DFT results

formula & symmetry & case & functional & remark & E_form [eV] \\
\hline
tetragonal ordered AuIn0.5Al1.5 & P-4m2, #115 & neutral Au antisite on the In site, 24-atom cell, from the pure elements & rev-vdW-DF2 & doubtful: it includes the strain energy of another functional's geometry & 0.11 \\
tetragonal Ta3Mo & P4/nmm, #129 & neutral Mo-site vacancy, 32-atom cell, Ta-rich & r2SCAN+SOC & - & 2.67 \\
rhombohedral Y4Cu2ZnGa & R-3m, #166 & neutral Ga antisite on the Y site (next to 4 Cu, 1 Ga and 3 Zn), 32-atom cell, from the pure elements & SG4 & doubtful: it includes the strain energy of another functional's geometry & 0.66 \\
orthorhombic Hf5Ga2Sb & Fmmm, #69 & neutral Hf interstitial, 32-atom cell, from the pure elements & HSE06 hybrid DFT & doubtful: it includes the strain energy of another functional's geometry & 4.35 \\